DFT results

When Nb on the Zr site next to a missing O atom in monoclinic ZrO2 (charge -2, spin 1/2, on the O site with 4 Zr at a mean 2.21 Å, about C1 symmetry, nucleus: Nb with 6 O at 2.07 to 2.36 Å, part of the defect and with the most spin) is calculated with DD-PBE0 on HSE06 geometries (remark: transition-metal guests' couplings missed their lab check; much of the isotropic part may be the PAW potential's error; the PAW potential put a test molecule's isotropic part far off; the orbital term is left out, and may be large), the isotropic ⁹³Nb hyperfine coupling a is -186 MHz.
When Nb on Hf's site next to interstitial O in monoclinic HfO2 (P21/c) (charge 0, spin 1/2, about C1 symmetry, nucleus: Nb with 7 O at 1.93 to 2.33 Å, part of the defect, 3.66 Å from the atom with the most spin) is calculated with r²SCAN on HSE06 geometries (remark: transition-metal guests' couplings missed their lab check; this charge is never the stable one; in a test radical the isotropic part was over 25% off the all-electron value), the isotropic ⁹³Nb hyperfine coupling a is 0.30 MHz and the axial ⁹³Nb hyperfine coupling b (A∥ = a + 2b) is 0.38 MHz.